Computed values

Compound & System & Method & Remark & Result \\
\hline
Cu(111) with an adatom & added Cu atom (originally bonded to 3 Cu) carrying 1 hfac and 1 PMe3, 1.37 nm² cell & r2SCAN+rVV10 & a state may be metastable & Bader charge q of the copper atom 0.45 e; total Bader charge of the ligands -0.62 e; outward displacement of the Cu atom 0.13 Å; length of the shortest bond between Cu and a surface atom 2.42 Å; number of surface bonds retained by the Cu atom 3 \\
tetragonal ZrO2 & copper at an interstitial site (Cu_i) & r²SCAN & - & Bader charge on Cu for defect charge state q = +2 1.06 e; Bader charge on Cu for defect charge state q = +1 0.70 e; Bader charge on Cu for defect charge state q = -1 0.07 e \\
CuCl2(001) & top Cu atom (originally bonded to 4 Cl) carrying 2 Br (the surface has 2 Cl fewer), 1.67 nm² cell & r2SCAN+rVV10 & a lower magnetic state may exist & Bader charge q of the copper atom 0.93 e; total Bader charge of the ligands -0.78 e; outward displacement of the Cu atom 0.07 Å; length of the shortest bond between Cu and a surface atom 2.27 Å; number of surface bonds retained by the Cu atom 2 \\